r2SCAN shifted to the HSE06 gap + SOC run on monoclinic Tl2YScTe4 (space group P2/m) finished: RI at 589 nm (along b) = 3.89, refractive index at 589 nm in a direction 8° from the a axis = 3.94, refractive index at 589 nm approximately along c* = 4.03
r2SCAN shifted to the HSE06 gap run on orthorhombic CsCuO2 (space group Cmcm) finished: a-axis refractive index at 589 nm = 1.61, RI at 589 nm (along b) = 1.96, index of refraction along c at a wavelength of 589 nm = 2.20
r2SCAN shifted to the HSE06 gap run on monoclinic YAM finished: refractive index at 589 nm at 4° to the c axis = 1.82, RI at 589 nm (along b) = 1.83, refractive index at 589 nm for light polarized almost perpendicular to the bc plane = 1.84; vs experimental value: Y4Al2O9 (phase not stated): refractive index 1.76 (sputtered film, middle of transparent range)
r2SCAN shifted to the HSE06 gap run on Li5TaO5 (space group C2/m) finished: RI at 589 nm (along b) = 1.84, refractive index at 589 nm in a direction 19° from the a axis = 1.85, refractive index at 589 nm at 37° to the c axis = 1.87
r2SCAN shifted to the HSE06 gap run on monoclinic neodymium hydroxychloride (Nd(OH)2Cl) (space group P21/m) finished: refractive index at 589 nm for light polarized almost perpendicular to the bc plane = 1.82, RI at 589 nm (along b) = 1.84, refractive index at 589 nm at 3° to the c axis = 1.84
r2SCAN+U shifted to the HSE06 gap run on monoclinic CaTiF5 (space group C2/c) finished: index of refraction along c at a wavelength of 589 nm = 1.45, RI at 589 nm (along b) = 1.46, refractive index at 589 nm normal to the bc plane = 1.50
r2SCAN+rVV10 shifted to the HSE06 gap run on YNb6Cl18 (space group R-3) finished: refractive index at 589 nm (E ⊥ c) = 2.59, index of refraction along c at a wavelength of 589 nm = 2.60
r2SCAN shifted to the HSE06 gap run on orthorhombic Li5SbS4 (space group Immm) finished: a-axis refractive index at 589 nm = 2.88, RI at 589 nm (along b) = 2.94, index of refraction along c at a wavelength of 589 nm = 2.76
r2SCAN shifted to the HSE06 gap run on tetragonal RbLiZnSe2 (space group I-4m2) finished: refractive index at 589 nm (E ⊥ c) = 2.31, index of refraction along c at a wavelength of 589 nm = 2.25
r2SCAN shifted to the HSE06 gap run on La(OH)2F (space group P21/m) finished: refractive index at 589 nm in a direction 18° from the a axis = 1.69, refractive index at 589 nm at 12° to the c axis = 1.69, RI at 589 nm (along b) = 1.70
r2SCAN+rVV10 shifted to the HSE06 gap run on monoclinic Na3PmTb2Se6 (space group C2/m) finished: index of refraction at 589 nm for light polarized perpendicular to the ab-plane = 2.42, a-axis refractive index at 589 nm = 2.61, RI at 589 nm (along b) = 2.61
r2SCAN+rVV10 shifted to the HSE06 gap run on monoclinic Y(OH)2I (space group P21/m) finished: refractive index at 589 nm for light polarized almost perpendicular to the bc plane = 2.02, RI at 589 nm (along b) = 2.12, refractive index at 589 nm at 9° to the c axis = 2.14
r2SCAN shifted to the HSE06 gap run on tetragonal aluminum niobate (AlNbO4) (space group I41md) finished: refractive index at 589 nm (E ⊥ c) = 2.18, index of refraction along c at a wavelength of 589 nm = 2.26
r2SCAN shifted to the HSE06 gap + SOC run on rhombohedral LiAgPb2F6 (space group R-3) finished: refractive index at 589 nm (E ⊥ c) = 1.80, index of refraction along c at a wavelength of 589 nm = 1.85
r2SCAN+U+rVV10 shifted to the HSE06 gap run on tetragonal Rb2MnI5 (space group I4mm) finished: refractive index at 589 nm (E ⊥ c) = 1.21, index of refraction along c at a wavelength of 589 nm = 1.73
r2SCAN+rVV10 shifted to the HSE06 gap run on RbKAu2S2 (space group Amm2) finished: a-axis refractive index at 589 nm = 2.49, RI at 589 nm (along b) = 2.03, index of refraction along c at a wavelength of 589 nm = 2.33